Simulation summary

Compound; Space group; System; Theory; Remark; Result
ordered Fe4CoSn0.5Si0.5; I4/mmm, tetragonal; -; HSE06; -; ΔE_f -0.03 eV atom⁻¹
Cs1 I2; C2/m, monoclinic; +1% biaxial strain in the (100) plane; r2SCAN; -; "lowest ω_opt(Γ) (< 0 if imaginary) 13.26 cm^-1; average high-frequency dielectric constant 3.981; polarization-averaged long-wavelength refractive index 1.995"
Al1 Pt2 Si1 Sr1; I-4m2, tetragonal; -; HSE03; without LO-TO splitting; highest optical phonon frequency at Γ 306 cm^-1
Ga2 Zn1 Zr1; P4/mmm, tetragonal; at 1.5 GPa; PBEsol; -; volume per atom 16.0 Å³ per atom
Na2LiGaI4; I4/mmm; -; PBEsol; -; "average high-frequency dielectric constant 5.168; polarization-averaged long-wavelength refractive index 2.273; signed birefringence (n_ε − n_ω) -0.212"
Cr3Si-type Mo3Pt; -; -; r2SCAN; -; "Poisson's ratio (Voigt–Reuss–Hill average) 0.359; longitudinal acoustic velocity (polycrystalline average) 5.585 km s⁻¹; polycrystalline shear wave velocity 2.618 km s⁻¹; elastic Debye temperature θ_D 351.7 K"
Ag3 Al2 Ta1 Ti4; P4mm, tetragonal; -; HISS; -; computed band gap 0.00 eV
Ba1 Rh2 Sn1; R-3m, rhombohedral; +1.5% uniaxial strain along [0001]; PBEsol; -; "density of states within about 0.2 eV of the Fermi energy 0.711 states/eV per atom; average Fermi velocity 4.303 10⁵ m/s; strain-induced change in total energy 1.345 meV per atom; axial stress under uniaxial loading (tensile positive) 1.189 GPa"
Al7 Ru1; P-1, triclinic; -; HSE06; -; computed band gap 0.00 eV
Ba1 Bi1 O6 Ta1; P312, trigonal; -; PET-MAD-S 1.6+D3(BJ) (machine-learned potential); -; volume per atom 16.4 Å³ per atom
NbTi2AlB; P4/mmm; -; HSEsol; -; computed band gap 0.00 eV
trirutile-type nickel tantalate; -; -; HSE06; -; ΔE_f -2.65 eV atom⁻¹
Al1 Sc1 Sn1; Cmcm, orthorhombic; -; PBEsol; -; "density of states within about 0.2 eV of the Fermi energy 0.423 states/eV per atom; polycrystalline shear modulus in the Voigt-Reuss-Hill approximation 30.19 GPa; VRH Young's modulus 80.04 GPa; direction-averaged Drude plasma frequency 3.999 eV; direction-averaged ρλ 17.88 10⁻¹⁶ Ω m²; Poisson's ratio (Voigt–Reuss–Hill average) 0.326"
ordered SnS0.5Se0.25Te0.25; R3m, rhombohedral; -; PBEsol; -; "calculated density 5.949 g/cm³; average nearest-neighbor distance 2.934 Å; unit-cell edge length a 4.199 Å; c lattice constant 40.89 Å; Sn-site bond length averaged over the 6 nearest neighbours 2.966 Å"
Ge2 Rh1; Fm-3m, cubic; -; PET-OMAD-S (machine-learned potential); -; "polycrystalline shear modulus in the Voigt-Reuss-Hill approximation 19.99 GPa; VRH Young's modulus 57.13 GPa; elastic stiffness c11 166.0 GPa; elastic stiffness c12 117.9 GPa; elastic stiffness c44 17.67 GPa; Poisson's ratio (Voigt–Reuss–Hill average) 0.429"
B3 zinc oxide; -; -2.4% uniaxial strain along [001]; mBEEF; doubtful: the cell isn't fully relaxed; "strain-induced change in total energy 0.146 meV per atom; axial stress under uniaxial loading (tensile positive) -2.587 GPa"
Ba1 H1 Mg1 P1; P6_3mc, hexagonal; -; PBEsol; -; static relative permittivity 13.0
In1 Se4 Ta1; P2/c, monoclinic; -; HSE06; doubtful; computed band gap 0.23 eV
O2 Sc3 Se2; C2/m, monoclinic; -; r2SCAN; -; O-site bond length averaged over the 5 nearest neighbours 2.263 Å
germanium diphosphide; Pa-3, cubic; -; MACE-MPA-0 (machine-learned potential); without LO-TO splitting; highest optical phonon frequency at Γ 464 cm^-1
Al6 As4 P1 Sb1; P3m1, trigonal; -; HISS; -; volume per atom 23.2 Å³ per atom
Na2TeO4; I4/mmm; -; HSE06; -; computed band gap 3.02 eV
Cd1 S2 Se1 Zn2; I-4m2, tetragonal; at 3 GPa; HSE06; -; computed E_g (direct) 2.587 eV
S2 Se2 V1 W1; P-6m2, hexagonal; -; HSE06+D3(BJ); -; lowest ω_opt(Γ) (< 0 if imaginary) 33.73 cm^-1